Computed values

formula  symmetry  case  functional  CBM depth below vacuum [eV]
CdS$_2$Se$_3$Zn$_4$(100)  #44  7.9 Å film  GGA-PBEsol  3.93
AsCuO$_2$  #2  freestanding sheet, 2 layers  MS1  2.91
NaLiTe  Pnma  (010) surface, 11.4 Å film  GGA-PBEsol  2.60
Hg$_2$S$_3$SeZn$_2$(010)  #8  10.0 Å film  HSE  4.14
FLaO$_4$Te(010)  #12  7.6 Å film  DFT-LDA  4.51
Br$_5$K$_2$Li$_3$(010)  #12  4.2 Å film  HISS  1.74
BiCsF$_6$Hg(11$\bar{2}$0)  #149  6.2 Å film  r²SCAN  2.96
F$_6$Fr$_2$RhTl(110)  #225  13.1 Å film  r²SCAN  3.03
orthorhombic AISe(100)  -  14.6 Å film  rev-vdW-DF2  5.08
IrKS$_2$(11$\bar{2}$0)  #160  16.6 Å film  optB86b-vdW  3.08
MgSSeZn(10$\bar{1}$0)  #186  6.9 Å film  N12-SX  3.17
HfSSe  -  freestanding sheet  GGA-PBEsol  5.22
BiGaTe$_2$(10$\bar{1}$0)  #166  7.6 Å film  DFT-LDA  4.46
GeHgRb$_2$Se$_4$(100)  #82  15.5 Å film  N12-SX  3.42
S$_7$Se$_3$Sn$_3$Zr$_2$  #8  freestanding sheet, 1 layer  HISS  5.17
FH$_2$K$_3$(100)  #71  9.7 Å film  HISS  0.60
barium vanadium trisulfide (BaVS$_3$)  #20  (110) facet, 22.9 Å film  r²SCAN  3.39
AcBr$_2$I(100)  #63  9.6 Å film  TASK  1.67
CaCu2GeSe4  I-42m  (100) surface, 12.2 Å film  HSE  3.69
InAlAsSb  Pmn21  (100) surface, 6.5 Å film  GGA-PBEsol  4.39
Hf$_2$PtS$_3$Se$_3$  -  neutral missing sulfur atom (site 1 of 3) in a sheet, 27-atom cell  TM  5.35
BiInTe$_3$  #11  freestanding sheet, 2 layers  HISS  4.50
AlAsGaSb(010)  #25  10.5 Å film  DFT-LDA  4.47
LaNiS$_3$Sc(010)  #11  3.7 Å film  HSE  2.86